DFT results

[PBE] GeSi2N4 [Pm], -1% uniaxial strain along [001]: longest center-to-vertex distance in the Si coordination polyhedron = 1.786 Å, average strain perpendicular to the loading direction = 0.295 %
[PBE] HfSi2O6 [C222], at 8 GPa: longest center-to-vertex distance in the Si coordination polyhedron = 1.610 Å, volumetric change = -7.488 %
[r2SCAN+D3(BJ)] SiBr4 [P21/c], +1.5% uniaxial strain along [001]: longest center-to-vertex distance in the Si coordination polyhedron = 2.196 Å
[r2SCAN] NbTiSi4 [C2/m], +1.5% biaxial strain in the (001) plane: longest center-to-vertex distance in the Si coordination polyhedron = 2.894 Å, out-of-plane strain normal to (001) = -0.921 %
[PBE] PbSiGe6 [Amm2], -1.6% uniaxial strain along [010]: longest center-to-vertex distance in the Si coordination polyhedron = 2.525 Å, average strain perpendicular to the loading direction = 0.346 %
[r2SCAN] Si4CSn3 [Pm], +2.4% uniaxial strain along [100]: longest center-to-vertex distance in the Si coordination polyhedron = 2.715 Å, average strain perpendicular to the loading direction = -0.695 %
[PBEsol] PdNiSi2 [Pmn21], +1.2% uniaxial strain along [010]: longest center-to-vertex distance in the Si coordination polyhedron = 2.697 Å, average strain perpendicular to the loading direction = -0.408 %
[LDA] sinoite (Si2N2O), -2.4% uniaxial strain along [100]: longest center-to-vertex distance in the Si coordination polyhedron = 1.722 Å, average strain perpendicular to the loading direction = 0.476 %
[rVV10] Si2CGe [Cm], -1.5% biaxial strain in the (001) plane: longest center-to-vertex distance in the Si coordination polyhedron = 2.507 Å, out-of-plane strain normal to (001) = 3.692 %
[PBE] Ta2VSi6 [C222]: longest center-to-vertex distance in the Si coordination polyhedron = 2.857 Å
[PBEsol] RuMo3Si8 [Cmmm], -2% uniaxial strain along [010]: longest center-to-vertex distance in the Si coordination polyhedron = 2.569 Å, average strain perpendicular to the loading direction = 0.600 %
[PBE] Sn4GeSi3 [Pm], -1% uniaxial strain along [010]: longest center-to-vertex distance in the Si coordination polyhedron = 2.739 Å, average strain perpendicular to the loading direction = 0.261 %
[PBEsol] ZrHfSiO6 [P2], +1.5% uniaxial strain along [010]: longest center-to-vertex distance in the Si coordination polyhedron = 1.632 Å, average strain perpendicular to the loading direction = -0.661 %
[PBEsol] La5Si5I3 [C2/m], -1% biaxial strain in the (001) plane: longest center-to-vertex distance in the Si coordination polyhedron = 2.448 Å, out-of-plane strain normal to (001) = 0.930 %
[PBEsol] Ti3MoSi8 [C222]: longest center-to-vertex distance in the Si coordination polyhedron = 3.190 Å
[LDA] SnSi2O6 [C2], +2% uniaxial strain along [100]: longest center-to-vertex distance in the Si coordination polyhedron = 1.633 Å, average strain perpendicular to the loading direction = -0.601 %
[PBEsol] RuPd2Ni3Si3 [Amm2]: longest center-to-vertex distance in the Si coordination polyhedron = 2.608 Å
[PBE] Sn3GeSi2N8 [Pm], +0.8% biaxial strain in the (010) plane: longest center-to-vertex distance in the Si coordination polyhedron = 1.844 Å, out-of-plane strain normal to (010) = -0.355 %
[PBE] Na2AlInSi4O12 [C2], -1.2% biaxial strain in the (001) plane: longest center-to-vertex distance in the Si coordination polyhedron = 1.675 Å, out-of-plane strain normal to (001) = 0.575 %
[LDA] PtNiGeSi [Pmn21]: longest center-to-vertex distance in the Si coordination polyhedron = 2.475 Å
[PBEsol] SnGe2SiO8 [Imm2], +1.5% biaxial strain in the (100) plane: longest center-to-vertex distance in the Si coordination polyhedron = 1.876 Å, out-of-plane strain normal to (100) = -0.629 %
[PBE] ordered PtGe0.125Si0.875 [Pm], +2.4% biaxial strain in the (001) plane: longest center-to-vertex distance in the Si coordination polyhedron = 2.970 Å, out-of-plane strain normal to (001) = -2.128 %
[PBE] Pd2Ni2GeSi3 [Pm], -2.4% biaxial strain in the (010) plane: longest center-to-vertex distance in the Si coordination polyhedron = 2.791 Å, out-of-plane strain normal to (010) = 3.756 %
[r2SCAN] WTi3Si4 [Pmm2], -1.5% uniaxial strain along [001]: longest center-to-vertex distance in the Si coordination polyhedron = 3.034 Å, average strain perpendicular to the loading direction = 0.502 %